Computed values

According to transition-state theory on HSE06-D3(BJ)//r²SCAN+rVV10, the reaction H(g) + Cl* → HCl(g) (abstraction by a radical) at a surface Si atom on Cl-covered Si(110) (1.25 nm² cell) (remark: r2SCAN+rVV10 missed its lab check on barriers; includes the strain of a crowded layer) has a log10 of the rate of crossing the barrier in s⁻¹ (from the gas at 1 Torr, per free site, 400 °C) of 3.5, a log10 of the rate of crossing the barrier in s⁻¹ (from the gas at 1 Torr, per free site, 600 °C) of 4.1, a log10 of the rate of crossing the barrier in s⁻¹ (from the gas at 1 Torr, per free site, 800 °C) of 4.4 and a log10 of the rate of crossing the barrier in s⁻¹ (from the gas at 1 Torr, per free site, 1000 °C) of 4.7. At the transition-state theory on RPBE//r²SCAN+rVV10 level, the reaction O-GaEt2* + H2O → O-GaEt(OH)* + C2H6 (co-reactant's ligand exchange; following O-H* + GaEt3 → O-GaEt2* + C2H6; the grafted Ga is bonded to one O and one OH of the surface) on α-cristobalite SiO2(101) with 4.9 single Si-OH groups per nm² (cell cross-section 1.63 nm² parallel to the surface) (remark: r2SCAN+rVV10 missed its lab check on barriers) shows a log10 of the rate of crossing the barrier in s⁻¹ (from the gas at 1 Torr, per free site, 100 °C) of -6.3, a log10 of the rate of crossing the barrier in s⁻¹ (from the gas at 1 Torr, per free site, 200 °C) of -4.7, a log10 of the rate of crossing the barrier in s⁻¹ (from the gas at 1 Torr, per free site, 300 °C) of -3.7, a log10 of the rate of crossing the barrier in s⁻¹ (from the gas at 1 Torr, per free site, 400 °C) of -2.9, a log10 of the rate constant of crossing the barrier in s⁻¹ (from the adsorbed state, 100 °C) of -2.7 and a log10 of the rate constant of crossing the barrier in s⁻¹ (from the adsorbed state, 200 °C) of 0.4.